Calculated properties

| Crystal | Space group | Case | Theory | Remark | Theoretical energy gap [eV] | measured |
|---|---|---|---|---|---|---|
| SnHfZn2O6 | P2_1/c | - | DFT (LDA) | - | 2.5 | - |
| CaSe3 | Aea2 | at the lattice parameters of CaS3 | mTASK | - | 0.7 | - |
| Al2Sr3As3P | C2 | -2.4% strain applied along the [100] axis | DFT-r2SCAN | - | 1.7 | - |
| CuLi4Si | P4/mmm | - | DFT-PBEsol | - | 0.0 | - |
| Al3GaP2As2 | Pmm2 | - | GW (G₀W₀@r2SCAN) | - | 2.2 | - |
| KAsF4 | C2 | - | DFT-PBEsol | - | 4.7 | - |
| rhombohedral BaBiO3 | R-3 | -0.8% uniaxial strain along [0001] | r2SCAN+D3(BJ) | - | 0.4 | - |
| ordered Sc0.5Al0.5N | R3m | biaxial ε∥ = +1%, (0001) plane | DFT-HSE06 | - | 4.2 | - |
| Al2B6N5P3 | P3m1 | - | M06 | - | 1.9 | - |
| GaNb | Cmcm | - | r2SCAN+SOC | - | 0.0 | - |
| Al3Ga4InSb8 | R3m | - | PBEsol+D3 | doubtful: the gap is so narrow that the bands may be crossed or inverted | 0.1 | - |
| AlGaPSb | P-4m2 | at 3 GPa | DFT (LDA) | - | 0.4 | - |
| BeHgZnTe3 | Imm2 | - | revPBE0 | - | 2.3 | - |
| ordered K0.5Li1.5O | Pn-3m | - | evGW0@r2SCAN | - | 4.4 | - |
| ordered ZnSe0.5Te0.5 | Pmm2 | - | DFT-HSE06 | - | 2.0 | ZnSe0.5Te0.5 (alloy, F-43m): band gap = 2.12 eV |
| CaAg2Ge2 | Fmmm | - | DFT-PBEsol | - | 0.0 | - |